First-principles data

Q: What does r2SCAN+rVV10 give for the perovskite phase of BaTiO3 ((001) film pseudomorphic on SrRuO3, P4mm phase, pseudocubic notation with a ≤ b) (remark: not checked against measurements; the cell is polar, so this may be a frozen ferroelectric's response)?
A: The ionic polarization from formal charges is 27.6 μC/cm².

Q: What does LDA give for perovskite SrTiO3 with 1 Ba for Sr in 4 formula units ((001) film at 0% biaxial strain, space group Pm, pseudocubic axes a ≤ b) (remark: not checked against measurements; for one orientation of the dopants; the cell is polar, so this may be a frozen ferroelectric's response; its symmetry isn't settled; omits the quantum motion that keeps real SrTiO3 non-polar; includes local shifts around the defects)?
A: The ionic polarization from formal charges is 9.2 μC/cm².

Q: What does PBEsol give for (La, Al) co-substituted perovskite CaTiO3 (4 La on Ca sites and 4 Al on Ti sites per 8 formula units) (one SQS supercell relaxed to zero stress, P1 symmetry, pseudocubic a ≤ b ≤ c) (remark: not checked against measurements; the perovskite cell's tilts and polarity may come from its cation order; the cell is polar, so this may be a frozen ferroelectric's response; includes local shifts around the defects)?
A: The ionic polarization from formal charges is 1.1 μC/cm².

Q: What does PBEsol give for rutile TiO2 with 4 interstitial H and 1 Ti vacancy in 8 formula units (lowest arrangement found, stress-free, space group P1, the ideal rutile cell's axes a ≤ b) (remark: not checked against measurements; the cell is polar, so this may be a frozen ferroelectric's response; undoped rutile TiO2 comes out much too soft; includes local shifts around the defects)?
A: The ionic polarization from formal charges is 14.7 μC/cm².

Q: What does LDA give for a (001)-oriented anatase TiO2/HfO2 superlattice (1 and 1 cation planes in turn, stress-free, space group C2, the ideal anatase cell's axes a ≤ b) (remark: not checked against measurements; the cell is polar, so this may be a frozen ferroelectric's response)?
A: The ionic polarization from formal charges is 8.7 μC/cm².

Task: estimate the LDA result for (La, Al) co-substituted perovskite SrTiO3 (1 La on Sr sites and 1 Al on Ti sites per 4 formula units) (configuration: lowest energy found, film orientation: (001), biaxial strain: +1%, space group: P1, axes: pseudocubic with a ≤ b) (remark: not checked against measurements; for one orientation of the dopants; the cell is polar, so this may be a frozen ferroelectric's response; omits the quantum motion that keeps real SrTiO3 non-polar; includes local shifts around the defects).
Answer: ionic polarization from formal charges 3.3 μC/cm²

Task: estimate the LDA result for perovskite BaTiO3 with 1 Al for Ti and 1 F for O in 8 formula units (lowest arrangement found, stress-free, space group Cm, pseudocubic axes a ≤ b ≤ c) (remark: not checked against measurements; the cell is polar, so this may be a frozen ferroelectric's response; includes local shifts around the defects).
Answer: ionic polarization from formal charges 14.4 μC/cm²

Q: What does PBEsol give for rutile-phase TiO2 containing 2 Al in place of Ti and 1 vacant O site per 16 formula units (lowest-energy ordering sampled, (101) thin film, 50% of the misfit with MoO2 accommodated elastically, P1 structure, undistorted rutile axes) (remark: not checked against measurements; the rutile cell can't hold a distortion that may lower it; for one orientation of the dopants; the cell is polar, so this may be a frozen ferroelectric's response; undoped rutile TiO2 comes out much too soft; includes local shifts around the defects)?
A: The ionic polarization from formal charges is 10.6 μC/cm².